Calculated properties

strontium hexafluoroplumbate (R-3) was studied in DFT (r2SCAN), where its net moment equals 0.00 μB/atom.